First-principles data

crystal	space group	system	theory	remark	result
PbSn2Si	C2, monoclinic	-	DFT (PBEsol)	-	Pb-site bond length averaged over the 4 nearest neighbours 2.842 angstrom
TiHf2Se6	R-3, rhombohedral	-	r²SCAN+D3(BJ)	without LO-TO splitting	highest Γ-point phonon frequency 252 1/cm
BeCd3SeTe3	Pmm2, orthorhombic	at the lattice parameters of Hg3BeSeTe3	PET-OMAD-S (machine-learned potential)	-	wavenumber of the lowest-lying optical phonon at the Brillouin zone centre (negative if imaginary) 36.09 1/cm
CsPbBiI6	P312	-	DFT (PBEsol)	-	elastic tensor component C13 6.49 GPa; elastic tensor component C33 4.85 GPa; elastic tensor component C44 3.69 GPa; polycrystalline Poisson's ratio ν (Hill average) 0.362; longitudinal sound velocity vl (polycrystalline) 1.414 km s⁻¹; aggregate shear-wave velocity VS 0.657 km s⁻¹
ordered Sn0.75Ge0.25Se	Pm, monoclinic	-	rVV10	without LO-TO splitting	highest Γ-point phonon frequency 191 1/cm
Hf4SbC2As	P-6m2	-	hybrid DFT (HSE06)	-	theoretical VBM–CBM gap 0.00 eV
Nb2YGe2	I4/mmm, tetragonal	-	mBEEF	-	atomic volume 19.2 Å3/atom
Sn2Ca	P-3m1, trigonal	-	DFT (LDA)	-	atomic volume 28.4 Å3/atom
Co2YBSi	I4mm, tetragonal	-	SevenNet-l3i5 (machine-learned potential)	-	wavenumber of the lowest-lying optical phonon at the Brillouin zone centre (negative if imaginary) 143.2 1/cm
Co2Ca2BSi	C2/m, monoclinic	-	DFT (r2SCAN)	-	theoretical VBM–CBM gap 0.00 eV
ordered Ti1.5Hf0.5Cu	P4/mmm, tetragonal	-	DFT (r2SCAN)	-	atomic volume 16.1 Å3/atom
ordered FeAl1.5Ga0.5	C2, monoclinic	ε_biax = +0.5% in the (001) plane	DFT (r2SCAN)	-	lattice parameter a 4.606 angstrom; lattice parameter b 7.774 angstrom; c 4.815 angstrom; mass density 5.740 g/cm3; mean nearest-neighbour distance 2.482 angstrom; d_min(Ga–first shell) 2.493 angstrom
ordered Zn0.25Cd0.75ZrBi	I4mm, tetragonal	-	hybrid DFT (HSE06)	-	density of states within about 0.4 eV of the Fermi energy 0.403 states/eV per atom
MgInBr2Cl	P4/mmm	-	DFT (LDA)	-	Debye temperature derived from elastic moduli 240.1 K
KInH2	Cmcm	-	rSCAN	-	formation energy -0.22 eV/atom
SnAl2MgO6	R3, rhombohedral	-	DFT (PBEsol)	-	hole conductivity effective mass (directional harmonic mean) 1.757 m_0; arithmetic mean of the Voigt and Reuss shear moduli 110.4 GPa; Hill Young's modulus EH 277.9 GPa; elastic tensor component C11 373.3 GPa; elastic tensor component C12 143.4 GPa